loss of one hydrogen atom from CH₃* to give CH₂* + H* on Ir(211) precovered with CH₃ at 8.2 per nm², slab area 1.09 × 10⁻¹⁴ cm² per cell
functional: RPBE//rev-vdW-DF2
remark: the layer rearranges into a higher form than its reference, and a lower one may exist; the barrier may be too high, as the path starts above the reactants' lowest state
transition-state energy relative to the separately adsorbed products: 0.56 eV